tetragonal Y2ZrIr3 (P4/mmm, tetragonal); PET-MAD-S 1.6 (machine-learned potential) (remark: without LO-TO splitting); top optical phonon 211 cm⁻¹
Sc3Ni2Ag3 (P-62m); SevenNet-l3i5 (machine-learned potential) (remark: without LO-TO splitting); top optical phonon 180 cm⁻¹
trigonal ordered MoS0.5Se1.5 (P3m1, trigonal), ε_biax = -1.5% in the (0001) plane; rev-vdW-DF2 (remark: without LO-TO splitting); top optical phonon 431 cm⁻¹
orthorhombic Ta3BC3 (Imm2, orthorhombic); PET-OMat-S (machine-learned potential) (remark: without LO-TO splitting); top optical phonon 744 cm⁻¹
tetragonal Cs2MgSnS4 (I-42m, tetragonal); r²SCAN (remark: without LO-TO splitting); top optical phonon 359 cm⁻¹
PtLi7 (Fm-3m); SevenNet-l3i5 (machine-learned potential) (remark: without LO-TO splitting); top optical phonon 440 cm⁻¹
trigonal K2ZnCoH6 (P-3m1, trigonal); GGA-PBEsol (remark: without LO-TO splitting); top optical phonon 1564 cm⁻¹
triclinic C28H14Cl2N4 (P-1, triclinic), ε_biax = +2.25% in the (001) plane; rVV10 (remark: without LO-TO splitting); top optical phonon 3119 cm⁻¹
orthorhombic Zr2NbMn2 (Immm, orthorhombic); PET-OMat-S (machine-learned potential) (remark: without LO-TO splitting); top optical phonon 258 cm⁻¹
In4GeTe3 (I4/mmm); MACE-MPA-0 (machine-learned potential) (remark: without LO-TO splitting); top optical phonon 132 cm⁻¹
orthorhombic C3H5F5NNb (Pna2_1, orthorhombic); HSE06+D3(BJ) (remark: without LO-TO splitting); top optical phonon 3192 cm⁻¹
monoclinic La4AsP2Se (P2/m, monoclinic); HSE (remark: without LO-TO splitting); top optical phonon 263 cm⁻¹
trigonal Na2SnF6 (P-31m, trigonal); GGA-PBEsol (remark: without LO-TO splitting); top optical phonon 551 cm⁻¹
Co2Pd2GeSi (P4mm); HSE (remark: doubtful; without LO-TO splitting); top optical phonon 353 cm⁻¹
WIr2Co (Amm2); MACE-MPA-0 (machine-learned potential) (remark: without LO-TO splitting); top optical phonon 216 cm⁻¹
tetragonal KCd4Bi3 (P4/mmm, tetragonal); MACE-MPA-0 (machine-learned potential) (remark: without LO-TO splitting); top optical phonon 108 cm⁻¹